crystal, space group, theory, result
TaNiPt14, P4/mmm, r2SCAN, states at Fermi level with spin-orbit coupling 1.06 per eV per atom; cohesive energy with spin-orbit coupling 5.49 eV/atom
Ni2SnSb, Pmmn, r2SCAN, states at Fermi level with spin-orbit coupling 0.51 per eV per atom
SrLaTeSe, R3m, r2SCAN+rVV10, states at Fermi level with spin-orbit coupling 0.48 per eV per atom
HfNiPt, P4/nmm, r2SCAN, states at Fermi level with spin-orbit coupling 0.35 per eV per atom; cohesive energy with spin-orbit coupling 6.07 eV/atom